Compound, System, Functional, Remark, Result
CH₂C(C)CH(ads) → CH₂CC(ads) + CH(ads) on Ru(101̄1), -, RPBE//rev-vdW-DF2, -, activation energy from the adsorbed reactant 0.67 eV
ring-opening step cyclo[CH(O)CHCHCHCH]* -> CHCHCHCHCHO* on the Mo(110) surface, -, optB88-vdW//rev-vdW-DF2, the same calculation in rev-vdW-DF2 missed its lab check, activation energy from the adsorbed reactant 0.72 eV
Zn–F bond scission of ZnF* to Zn* + F* over Rh(111), -, optB88-vdW//rev-vdW-DF2, the same calculation in rev-vdW-DF2 missed its lab check, activation energy from the adsorbed reactant 0.67 eV
the reaction CH3NC* → CH2NC* + H* on Ir(111), -, optB88-vdW//rev-vdW-DF2, the same calculation in rev-vdW-DF2 missed its lab check, activation energy from the adsorbed reactant 0.92 eV
"SiH₂I₂* → SiHI₂* + H* on C49 TiSi₂(021) (Si-terminated, a < c < b setting)", -, optB88-vdW//rev-vdW-DF2, the same calculation in rev-vdW-DF2 missed its lab check; it probably has a faster way to split; the saddle is mainly another motion than the bond's breaking; further bonds break past the saddle, activation energy from the adsorbed reactant 0.25 eV; transition-state energy relative to the gas-phase reactant -0.34 eV
reaction Al(CH3)3* → Al(CH3)2* + CH3* on Al-terminated θ-CuAl2(001) precovered with 2.2 dmap per nm², "1.83 nm² cell, dmap: 1-dimethylamino-2-propoxide", rev-vdW-DF2, "this method missed its lab check on clean surfaces' barriers; the surface itself rearranges; the layer rearranges into a higher form than its reference, and a lower one may exist; getting through the layer probably has a higher barrier", activation energy from the adsorbed reactant 1.00 eV; transition-state energy relative to the gas-phase reactant -0.13 eV